Calculations on the (100) surface of CrCoCu [Imm2] (5.0 Å film) with optB88-vdW (remark: doubtful) yield an E_vac − EF of 4.6 eV.

Calculations on the tungsten(111) surface [Im-3m, cubic] (7.4 Å slab) with PBE yield an E_vac − EF of 4.3 eV. In the lab, it shows a work function of 4.6 eV ((111) face, clean substrate before CO adsorption).